First-principles data

gamma′-Co$_3$Ta, Mg$_{Ta}$, 1/8 substitution by optB86b-vdW => density of electronic states g(E) within roughly 0.4 eV on either side of the Fermi level 1.251 states/eV per atom
La$_6$Ge$_2$AsTe$_3$ [P$\bar{1}$, no. 2], neutral Ge$_{i}$, periodic cell with 36 atoms by DFT-r2SCAN => density of electronic states g(E) within roughly 0.4 eV on either side of the Fermi level 0.298 states/eV per atom
NiAs-type CoSb [P6$_3$/mmc, no. 194], Sn$_{Sb}$, 1/16 substitution by DFT-PBEsol => density of electronic states g(E) within roughly 0.4 eV on either side of the Fermi level 0.723 states/eV per atom
Hf2Pt9Ga [P4/mmm], neutral Pt vacancy (site 2 of 4), 24-atom cell by DFT-PBEsol => density of electronic states g(E) within roughly 0.4 eV on either side of the Fermi level 0.377 states/eV per atom
Ca3Pd2Au [Cmmm], neutral C interstitial, 24-atom cell by DFT-HSE06 (remark: doubtful: a missing or small moment may come from starting with too little spin, or none) => density of electronic states g(E) within roughly 0.4 eV on either side of the Fermi level 0.313 states/eV per atom
Mg$_2$Zr$_3$Pd$_3$ intermetallic [P6$_3$/mcm, no. 193], neutral Vac$_{Pd}$, periodic cell with 32 atoms by DFT (LDA) => density of electronic states g(E) within roughly 0.4 eV on either side of the Fermi level 0.868 states/eV per atom
ordered HfGa$_{0.5}$Al$_{1.5}$ [R$\bar{3}$m, no. 166], Mn$_{Hf}$, 1/8 substitution by PBEsol+SOC => density of electronic states g(E) within roughly 0.4 eV on either side of the Fermi level 0.392 states/eV per atom, total magnetic moment per cell 2.805 μB, largest atomic spin magnetic moment 3.231 μB, largest single-atom μ$_{orb}$ (magnitude) 0.058 μB
titanium tantalum aluminum nitride (Ti$_3$TaAl$_2$N$_2$) [P3m1, no. 156], neutral Ta$_{Ti}$ (site 2 of 3), periodic cell with 32 atoms by SCAN+rVV10 => density of electronic states g(E) within roughly 0.4 eV on either side of the Fermi level 0.383 states/eV per atom